manganese–antimony neutral-atom pair in isolation, lowest electronic state found, classical scattering by the repulsive part of the potential, Sb striking Mn at rest, by laboratory energy; scalar-relativistic r2SCAN (remark: not checked against measurements); nuclear stopping power per unit atomic number density at 322 eV 627 eV Å²; nuclear stopping power per unit atomic number density at 965 eV 1160 eV Å²; nuclear stopping power per unit atomic number density at 3216 eV 2030 eV Å²; nuclear stopping power per unit atomic number density at 9649 eV 3210 eV Å²
decomposition of adsorbed TaBr3 to adsorbed TaBr2 and adsorbed Br on the nitrogen-terminated (10-11) face of ε-TaN; optB88-vdW//rev-vdW-DF2 (remark: the same calculation in rev-vdW-DF2 missed its lab check); barrier height from the adsorbed reactant to the transition state 0.17 eV
amorphous InGaZnO4, Zn atom (bonded to 5 O at 1.98 to 2.35 Å), defect-free, quenched sample 1; LAK on r2SCAN geometries (remark: such values missed their lab check; a learned potential made the glass); ⁶⁷Zn NQCC (C_Q) 16.9 MHz
amorphous In-Ga-Zn oxide (In:Ga:Zn = 4:2:3), Zn atom (bonded to 4 O; 3.91 Å from the defect) at interstitial H (charge -1; as a hydroxyl; nearest metals Ga at 2.4 Å, Zn at 2.6 Å, Zn at 2.8 Å, In at 2.9 Å and Ga at 3.0 Å); DFT (r2SCAN) (remark: such values missed their lab check; a learned potential made the glass; metals trap two of the electrons, and in HSE06 such forms are almost never as stable as charge +1); ⁶⁷Zn NQCC (C_Q) -13.7 MHz; EFG asymmetry parameter η 0.69
baddeleyite-type hafnia, chromium-for-hafnium substitution, charge -1, spin 3/2, about C1 symmetry, nucleus: Hf with 7 O at 2.04 to 2.24 Å, 3.09 Å from the atom with the most spin; hybrid DFT (HSE06); spin density integrated over the atom's Voronoi cell 0.002 electrons; d-orbital spin population in the atom's PAW sphere 0.001 electrons
elementary step (CH3)2NNH2* → N(CH3)2* + NH2* on HfN(100) with mixed Hf/N termination; optB88-vdW//rev-vdW-DF2 (remark: the same calculation in rev-vdW-DF2 missed its lab check; the program warned about an electronic state); barrier height from the adsorbed reactant to the transition state 0.20 eV; energy of the activated complex relative to the reactant in the gas phase -1.33 eV
a-Al2O3/a-SiO2 interface system, interface 1; TASK (remark: one small model of the interface; the same calculation in HSE06 missed its lab check); VBO, E_VBM(a-Al2O3) − E_VBM(a-SiO2) 0.52 eV; conduction band minimum of amorphous SiO2 relative to the conduction band minimum of amorphous Al2O3 1.85 eV
the fourth intermediate in the aqueous cleavage of the Si-O bond of SiF3-OAs(OH)2 (a cluster model of arsenic-doped oxide) by HF, 3 further explicit waters, etchant at 1 mol/L, associative path; at this point: adduct; ωB97M-V/SMD//B3LYP-D4 (remark: a structure keeps a stray imaginary mode); WBI of the Si–O bond to the leaving group 0.38; net atomic charge of the silicon centre from intrinsic atomic orbitals 1.98 e; IAO partial charge of the leaving oxygen atom -0.75 e
bixbyite indium(III) oxide [Ia-3], nitrogen-for-oxygen substitution next to an interstitial hydrogen atom, charge +1, spin 1/2, about C1 symmetry, nucleus: N with 4 In at 2.15 to 2.55 Å, part of the defect and with the most spin; hybrid DFT (HSE06) (remark: this charge is never the stable one); p-projected spin magnetization within the atom's PAW sphere 0.536 electrons
gas-phase reaction BH2Me → BHMe + H; PBE0-D3(BJ) (remark: not checked against measurements); DH_298 (bond dissociation enthalpy) 418.1 kJ mol⁻¹; entropy of reaction at 298 K and 1 bar 115 J/(mol K)
reaction Ti(N(CH3)2)2Cl2* → Ti(N(CH3)2)Cl2* + N(CH3)2* on Si-terminated C54-TiSi2(111) precovered with 17.6 Si per nm², 1.36 nm² cell; harmonic transition-state theory on RPBE//rev-vdW-DF2 (remark: the surface itself rearranges; the layer rearranges into a lower form than its reference; the layer has a lower arrangement that the search missed; the saddle has no imaginary mode on a rigid slab; counts from the reactant's rearranged layer; the search may have missed a lower arrangement of the layer; DFT didn't follow the whole path; the reactant is unbound in this method, so this means little); decadic logarithm of the forward rate coefficient in s⁻¹ at 200 °C 7.9; decadic logarithm of the forward rate coefficient in s⁻¹ at 300 °C 8.6; decadic logarithm of the forward rate coefficient in s⁻¹ at 400 °C 9.0
reaction Ru(CH3C(CH)CHC(CH2)CH3)(EtCp)* → Ru(EtCp)* + CH3C(CH)CHC(CH2)CH3* on Ru(10-15); harmonic transition-state theory on rev-vdW-DF2 (remark: this method missed its lab check on barriers; no saddle, as the path falls straight to the products); decadic logarithm of the forward rate coefficient in s⁻¹ at 200 °C 2.2; decadic logarithm of the forward rate coefficient in s⁻¹ at 300 °C 4.0; decadic logarithm of the forward rate coefficient in s⁻¹ at 400 °C 5.3; 300 °C reverse rate constant per site at unit coverages, log10(k/s⁻¹) -1.7
gaseous SiH2(CO)⁺, doublet, cation of: carbonyldihydridosilicon; ωB97X-D3(BJ); zero-point vibrational energy 0.624 eV; lowest vibrational frequency in the harmonic approximation 277 cm^-1; harmonic wavenumber of the highest-frequency mode 2342 cm^-1
Sr2Nb5O9 [P4/mmm], r2SCAN structure; LAK + Boltzmann transport with a constant mean free path (remark: the same calculation in r2SCAN missed its lab check; so anisotropic that a polycrystal's value can lie far from the mean); ordinary RH (B ∥ a, B → 0, 295 K) -2.85 ×10⁻¹⁰ m³/C; normal Hall coefficient at 295 K in a weak magnetic field parallel to c (negative for n-type conduction) -4.32 ×10⁻¹⁰ m³/C; low-field ordinary Hall constant at 295 K, averaged over field directions (positive if hole-like) -3.34 ×10⁻¹⁰ m³/C
adsorbate-free GaAs(111)A in its (2×2) phase, neutral P atom on As's site, 1.66 nm² cell; r2SCAN+rVV10 (remark: this method missed its lab check); segregation energy from the sixth atomic layer to the second atomic layer (a fourfold site) (negative if favourable) 0.13 eV; segregation energy from the sixth atomic layer to the second atomic layer (a threefold site) (negative if favourable) 0.20 eV; E_seg, 6th → 4th layer (negative if favorable) 0.04 eV
the reaction SiCl3CH3* → CH3* + SiCl3* on Si-terminated NiSi2(111); harmonic transition-state theory on optB88-vdW//rev-vdW-DF2 (remark: the same calculation in rev-vdW-DF2 missed its lab check on barriers); decadic logarithm of the forward rate coefficient in s⁻¹ at 200 °C -6.5; decadic logarithm of the forward rate coefficient in s⁻¹ at 300 °C -3.1; decadic logarithm of the forward rate coefficient in s⁻¹ at 400 °C -0.7; 300 °C reverse rate constant per site at unit coverages, log10(k/s⁻¹) -9.4; reactive sticking coefficient at 300 °C (log10) -15.0
MgO (magnesium oxide), chlorine–vacancy pair moving on the oxygen sublattice, path: the lowest for long-range travel, charge +3; DFT (PBEsol) (remark: a rival form or path lies close; an unconfirmed saddle; not checked against measurements); lowest eigenvalue of the saddle-point elastic dipole tensor relative to the orientation-averaged ground state (positive for lattice expansion) -3.7 eV; middle eigenvalue of ΔP = P_saddle − ⟨P_ground state⟩, with ⟨ ⟩ the average over orientations (positive for lattice expansion) 1.6 eV; highest principal value of the activation elastic dipole tensor (saddle point minus orientation-averaged ground state, positive for expansion) 16.5 eV
reaction Co(iPr-dad)2(g) + 1/3 Si3H8(g) → CoSi(s) + 2 CH3CH(CH3)NCCHNC(CH3)CH3(g) + 10/3 H2(g), iPr-dad: 1,4-diisopropyl-1,4-diazabutadiene; r2SCAN+rVV10//rev-vdW-DF2 (remark: this method missed its lab check, putting depositions too far uphill); electronic energy change of the reaction, ΔE 3.06 eV; Gibbs free energy of reaction at 200 °C and 1 bar partial pressure of each gas -0.38 eV; Gibbs free energy of reaction at 300 °C and 1 bar partial pressure of each gas -0.98 eV; Gibbs free energy of reaction at 400 °C and 1 bar partial pressure of each gas -1.58 eV
Ge-doped GaAs (F-43m, 8.1×10²⁰ cm⁻³, 3.7% of As sites substituted), periodic array of neutral dopants, at the undoped r2SCAN lattice, no spin-orbit coupling; DFT (r2SCAN) (remark: not checked against measurements); EF depth below EV (undoped host in the RBA, same hole density p) 0.251 eV; density of states at EF with the host bands unperturbed and EF shifted to give the same hole concentration 5.1e+21 per eV per cm³
amorphous In-Ga-Zn oxide (In:Ga:Zn = 3:1:2), Ga atom (bonded to 4 O; 3.85 Å from the defect) at an O vacancy holding two H (charge 0; as two H on metals; the missing O was bonded to 2 In, 1 Ga and 1 Zn; nearest metals In at 2.1 Å, In at 2.1 Å, Ga at 2.3 Å, Zn at 2.8 Å and Ga at 3.3 Å); DFT (r2SCAN) (remark: not checked against measurements; a learned potential made the glass; includes a lasting rearrangement of the glass; with the core hole its sign may differ); initial-state contribution to the Ga 1s binding energy shift from the average over Ga atoms in the defect-free film 0.27 eV; defect-induced initial-state shift in the Ga 1s binding energy of the same atom 0.10 eV
splitting of a free VOCl3 molecule into neutral VOCl2 and Cl fragments; r2SCAN-D4//ωB97X-D3(BJ) (remark: not checked against measurements); ΔE_diss(0 K) 3.68 eV
reaction Ni(iPr-amd)* → Ni(CH3CH(CH3)NC(CH3)NC(CH3)CH3)* + H* on Ni-terminated δ-Ni2Si(100) (axes b < a < c), iPr-amd: N,N'-diisopropylacetamidinate; rev-vdW-DF2 (remark: this method missed its lab check); barrier height from the adsorbed reactant to the transition state 0.62 eV
PdSi (palladium monosilicide) [Pnma], interstitial silicon; DFT (r2SCAN) (remark: this method missed its lab check on diffusion in compounds; its lowest form is Si on Pd's site plus Pd interstitial; a lower path may exist); a-axis diffusion barrier 1.05 eV; total activation enthalpy of diffusion along [100], ΔHf + ΔHm, at stoichiometry and 300 °C 3.52 eV; activation energy for a-axis migration, measured from the lowest-lying metastable configuration on the path 0.38 eV
gaseous NbF4(NMe2); PBE0-D3(BJ); shortest center-to-ligand Nb-F distance 1.862 Å; upper end of the range of central Nb to ligand F distances 1.882 Å; Nb-N bond distance, center to ligand 1.910 Å; central Nb atomic charge from intrinsic atomic orbitals 2.03 e; QTAIM atomic charge q(Nb) at the central atom 2.96 e